Calculated properties

When Cl5 Co1 La4 (C2/m) is calculated with PBEsol, the minimum optical phonon frequency ω_min at the Γ point (imaginary modes negative) is 34.81 1/cm.
When Al5 Co6 Ge1 (Cmmm) is calculated with PBEsol, the minimum optical phonon frequency ω_min at the Γ point (imaginary modes negative) is 146.6 1/cm.
We ran PBEsol on Mg2Rh2Si (P4/mbm) and found that its minimum optical phonon frequency ω_min at the Γ point (imaginary modes negative) is 109.6 1/cm.
We ran PET-OMAD-S (machine-learned potential) on Ca1 La1 Se2 (I41/amd) and found that its minimum optical phonon frequency ω_min at the Γ point (imaginary modes negative) is 57.03 1/cm.
When B1 Co1 Ni1 (Fdd2) is calculated with PET-OMat-S (machine-learned potential), the minimum optical phonon frequency ω_min at the Γ point (imaginary modes negative) is 92.22 1/cm.
When In3Ga3STe5 (Cm) is calculated with PET-OMat-S+D3(BJ) (machine-learned potential), the minimum optical phonon frequency ω_min at the Γ point (imaginary modes negative) is 32.05 1/cm.
We ran PBEsol on Ge2 Pd3 Si1 Ti3 (P-62m) and found that its minimum optical phonon frequency ω_min at the Γ point (imaginary modes negative) is 90.91 1/cm.
When Ti4Mo3 (R-3m) is calculated with EAM (force field), the minimum optical phonon frequency ω_min at the Γ point (imaginary modes negative) is 134.6 1/cm.
We ran PBEsol on Co3 Rh1 (P4/mmm) and found that its minimum optical phonon frequency ω_min at the Γ point (imaginary modes negative) is 131.5 1/cm.
When Fe3 Pt1 (P63/mmc) is calculated with r2SCAN, the minimum optical phonon frequency ω_min at the Γ point (imaginary modes negative) is 17.27 1/cm.
We ran PET-OMAD-S (machine-learned potential) on Al4 As3 In1 Sb2 (Imm2) and found that its minimum optical phonon frequency ω_min at the Γ point (imaginary modes negative) is 48.02 1/cm.
When Al2 In1 Zn2 (I4/mmm) is calculated with PBEsol, the minimum optical phonon frequency ω_min at the Γ point (imaginary modes negative) is 71.92 1/cm.
We ran PET-MAD-S 1.6 (machine-learned potential) on Ag5 Cu4 (Fmmm) and found that its minimum optical phonon frequency ω_min at the Γ point (imaginary modes negative) is 46.82 1/cm.
We ran PBEsol on Ga1 Ni1 V1 (P-6m2) and found that its minimum optical phonon frequency ω_min at the Γ point (imaginary modes negative) is 71.78 1/cm.
When MnCo4Al5 (P4/mmm) is calculated with MACE-MPA-0 (machine-learned potential), the minimum optical phonon frequency ω_min at the Γ point (imaginary modes negative) is 99.02 1/cm.
When Al1 C2 Si1 Ti4 (P-6m2) is calculated with PBEsol, the minimum optical phonon frequency ω_min at the Γ point (imaginary modes negative) is 109.7 1/cm.
When Al4 Ni1 Rh5 (P4/mmm) is calculated with PBEsol, the minimum optical phonon frequency ω_min at the Γ point (imaginary modes negative) is 76.48 1/cm.
When Ge3 Ni2 O8 (C2/m) is calculated with PBEsol, the minimum optical phonon frequency ω_min at the Γ point (imaginary modes negative) is 153.9 1/cm.
We ran PET-MAD-S 1.6 (machine-learned potential) on Al1 Rh2 Ti1 (I4/mmm) and found that its minimum optical phonon frequency ω_min at the Γ point (imaginary modes negative) is 115.4 1/cm.
We ran PBEsol on ordered Ba0.5Sr0.5Ge (Pmc21) and found that its minimum optical phonon frequency ω_min at the Γ point (imaginary modes negative) is 57.73 1/cm.
When Sb2 Se1 Te2 (C2/m) is calculated with SevenNet-l3i5+D3(BJ) (machine-learned potential), the minimum optical phonon frequency ω_min at the Γ point (imaginary modes negative) is 31.50 1/cm.
We ran PBEsol on Ga1 In1 O6 W1 (P-421m) and found that its minimum optical phonon frequency ω_min at the Γ point (imaginary modes negative) is 56.80 1/cm.
When ordered Mg0.2Zn0.8Pt (P4/mmm) is calculated with PBEsol, the minimum optical phonon frequency ω_min at the Γ point (imaginary modes negative) is 43.22 1/cm.
We ran PET-OMat-S (machine-learned potential) on As1 Cu2 S1 Se2 (Cmc21) and found that its minimum optical phonon frequency ω_min at the Γ point (imaginary modes negative) is 55.63 1/cm.
When Co3 Fe1 Ni3 (P63/m) is calculated with EAM (force field), the minimum optical phonon frequency ω_min at the Γ point (imaginary modes negative) is 127.7 1/cm.
When Au1 Ba1 S3 Sc1 (Cmcm) is calculated with r2SCAN, the minimum optical phonon frequency ω_min at the Γ point (imaginary modes negative) is -45.23 1/cm.
We ran PET-OMAD-S (machine-learned potential) on N3 Ti2 V1 (P21/m) and found that its minimum optical phonon frequency ω_min at the Γ point (imaginary modes negative) is 111.3 1/cm.
When Mo2 V1 (Cmcm) is calculated with PET-MAD-S 1.6 (machine-learned potential), the minimum optical phonon frequency ω_min at the Γ point (imaginary modes negative) is 143.8 1/cm.
When CrFeCo2 (I-4m2) is calculated with MEAM (force field), the minimum optical phonon frequency ω_min at the Γ point (imaginary modes negative) is 151.0 1/cm.
When ordered NaBr0.2I0.8 (I4/mmm) is calculated with PBEsol, the minimum optical phonon frequency ω_min at the Γ point (imaginary modes negative) is 25.18 1/cm.
We ran PBEsol on C1 N2 Nb1 Zr2 (I4/mmm) and found that its minimum optical phonon frequency ω_min at the Γ point (imaginary modes negative) is 169.2 1/cm.
When Bi1 Sc2 Se1 (R3m) is calculated with PBEsol, the minimum optical phonon frequency ω_min at the Γ point (imaginary modes negative) is 98.24 1/cm.